Calculated properties

Ta2PtAl3 (R-3m), neutral Pt vacancy (VPt), 24 atoms per supercell, pure elements as reference by hybrid DFT (HSE06) (remark: doubtful: it includes the strain energy of another functional's geometry) => defect formation enthalpy ΔHf 3.49 eV
Heusler Rh2CuSn, (110) slab, d_slab = 6.5 Å by hybrid DFT (HSE06) (remark: doubtful: it includes the strain energy of another functional's geometry) => surface energy σ 1.74 J/m2